DFT results

Crystal & System & Theory & Remark & Core-level O 1s binding energy (from the vacuum level of the adsorbate-free surface, calibrated to one measured line) [eV] & Core-level O 1s binding-energy shift (relative to the substrate's own line) [eV] \\
\hline
hydroxylated m-HfO2(-111) surface with terminal OH, bridging OH and H2O coverages of 2.3, 2.3 and 2.3 nm⁻² & O atom (in C9H21O3Ti; bonded to C and Ti, and to Hf of the surface) of the adsorbed product of the step O-H* + Ti(OiPr)4 → O-Ti(OiPr)3* + iPrOH, θ = 0.76 nm⁻² & PBEsol ΔSCF on r2SCAN+rVV10 geometries & its lab check passed, but had no case like this; the product may have lower forms & 535.95 & 1.07 \\
bare α-Al2O3(0001) & surface O atom (bonded to 3 Al, and to S of the adsorbate; 0.1 Å below the adsorbate-free surface's top heavy atom) beside reacted SF4 (split into F3S (on O) and F (on Al)), coverage 0.73 per nm² & PBEsol ΔSCF on r2SCAN+rVV10 geometries & its lab check passed, but had no case like this; other products may be lower & 535.96 & 0.50 \\
hydroxylated α-cristobalite SiO2(101) (single silanols, 4.9 OH/nm²) & surface O atom (bonded to Si, and to V of the adsorbate; 0.1 Å above the adsorbate-free surface's top heavy atom) beside the adsorbed product of the step O-VOCl2* + NH3 → O-VOCl(NH2)* + HCl (earlier: VOCl3 binds at O-H and loses Cl as HCl), θ = 0.61 nm⁻² & HSE06 ΔSCF on r2SCAN+rVV10 geometries & its lab check passed, but had no case like this; the product may have lower forms & 537.52 & -0.43 \\